Computed values

Calculations on the (001) facet of Ti-Pd compound TiPd₂ (I4/mmm) (17.2 Å film) with MACE-MPA-0 (machine-learned potential) yield a specific surface energy of 1.40 J m-2.

Calculations on V_As⁰ (site 2 of 2) in Sc₄As₃Se (Cmmm) (32-atom cell) with SG4 yield a density of electronic states g(E) within roughly 0.4 eV on either side of the Fermi level of 0.345 states/eV per atom.

Calculations on the zirconium oxide Zr₂O (Pnnm) with r2SCAN+D3(BJ)-ATM yield a V/N of 15.8 Å³ per atom.

Calculations on Au3Cu2 (C2/m) with PET-MAD-S 1.6 (machine-learned potential) yield a lowest q = 0 optical phonon frequency ν_opt (minus sign if imaginary) of 68.70 1/cm.

With r²SCAN, we obtain for the Ru-Ir compound RuIr (I4₁/amd) a density of electronic states g(E) within roughly 0.2 eV on either side of the Fermi level of 0.895 states/eV per atom and a Fermi velocity averaged over the Fermi surface of 6.654 10⁵ m/s.

With HSE12s, we obtain for the (001) facet of B19′ TiNi (18.6 Å film) (remark: doubtful: it includes the strain energy of another functional's geometry) a specific surface energy of 1.94 J m-2.

Calculations on the (100) surface of Co2Ni3Cu2 (I4mm) (6.1 Å film) with SOGGA yield a magnetic moment per atom of 0.80 Bohr magnetons per atom.

With r²SCAN, we obtain for the Mn-Co-Fe-Ni compound MnCo₃Fe₆Ni₆ (I4mm) a ρ_calc of 8.426 g cm⁻³, an average nearest-neighbour interatomic distance of 2.470 Å, a unit cell dimension a of 4.979 Å, a c of 14.61 Å, an avg. distance from Mn to its 12 NNs of 2.553 Å and an avg. distance from Co to its 12 NNs of 2.511 Å.

With MEAM (force field), we obtain for the (100) surface of Co4Pd3 (Immm) (5.2 Å film) a specific surface energy of 1.98 J m-2.

Calculations on Mg2NiS2O2 (Cmmm) with TPSS yield a magnetic moment per atom of 0.10 Bohr magnetons per atom.

With PBEsol, we obtain for a slab model of the (101̄0) surface of hafnium copper telluride Hf₆CuTe₂ (about 13 Å thick (on the ordered crystal's own axes)) a density of electronic states g(E) within roughly 0.2 eV on either side of the Fermi level of 1.040 states/eV per atom.

With PBEsol, we obtain for the (010) surface of HgZn2Te3 (Cc) (19.8 Å film) a specific surface energy of 0.26 J m-2.